Simulation summary

orthorhombic FrMnInF₆ [Imma]; r²SCAN+U; hole mass (along a) 15 m_e
monoclinic Na₂CuPd₂O₆ [C2/m]; r²SCAN; magnetic moment 0.00 μB per atom
monoclinic Rb₂PoS₃ [P2₁/c]; r²SCAN+rVV10; nearest neighbours (Po–S) 2.47 Å; nearest neighbours (Rb–S) 3.29 Å
hexagonal YZr₅Al₃ [P6₃/mcm]; r²SCAN; absorption of a small sphere in water (400 to 700 nm) 12 μm²/μm³; absorption of a small sphere in water (700 to 1350 nm) 5.0 μm²/μm³
YRhIn4 [Cmcm]; r²SCAN; colour CIELAB (L*) 81; colour CIELAB (a*) 0.00; colour CIELAB (b*) 2; colour CIELAB (C*) 2
trigonal NaHgInCl₆ [P-31c]; r²SCAN+rVV10; quadrupole coupling size (In) 3.86 MHz; highest NQR line (In) 0.644 MHz; field gradient Vzz (Cl) -11.7 ×10²¹ V/m²; field gradient's asymmetry (Cl) 0.46; quadrupole coupling size (Cl) 23.2 MHz; highest NQR line (Cl) 12.0 MHz
orthorhombic FeNiAl₅ [Amm2]; r²SCAN; mean Bader basin volume (Fe) 30.3 Å³; mean Bader basin volume (Ni) 24.2 Å³; mean Bader basin volume (Al) 8.3 Å³
tetragonal NaReF₈ [P4/nmm]; r²SCAN; energy above hull 4 meV/atom; cohesive energy 3.95 eV/atom; density 4.96 g/cm³; formation energy with spin-orbit coupling -2.375 eV/atom
orthorhombic Hf₂CoNi [Amm2]; r²SCAN; magnetic moment 0.00 μB per atom
2H-gallium(III) phosphide; r²SCAN; hole mass (in the ab plane) 0.53 m_e; hole mass (along c) 0.89 m_e; vs experiment: GaP (F-43m): hole mass = 0.67 m_e (300 K), hole mass = 0.5 m_e (mean value)
monoclinic C₁₄H₁₄S₂ [P2₁]; r²SCAN with spin–orbit coupling; valence spin splitting 1 meV; conduction spin splitting 1 meV
hexagonal ZrNi₆Si₄ [P-6m2]; r²SCAN; elastic constant (C11) 303 GPa; elastic constant (C12) 159 GPa; elastic constant (C13) 147 GPa; elastic constant (C33) 326 GPa; elastic constant (C44) 99.6 GPa